formula, space group, case, theory, remark, result
CClF3, Cmc21, -, HSE06+D3, -, calculated E_g 8.69 eV
Na2IrF6, P-31m, at 15 GPa, PBEsol+SOC, -, net spin moment 0.04 Bohr magnetons per atom
hexagonal scandium monophosphide, "P6₃/mmc, hexagonal", starting from the NiAs-type structure, HSE12s, -, density of states within about 0.2 eV of the Fermi energy 0.069 states/eV per atom
trigonal MnW₂Te₄Se₂, "P3m1, trigonal", -, MS-PBEl, not the ground state, density of states within about 0.2 eV of the Fermi energy 0.166 states/eV per atom; spin polarization P close to the Fermi level 97.01 %; largest on-site spin moment 3.474 Bohr magnetons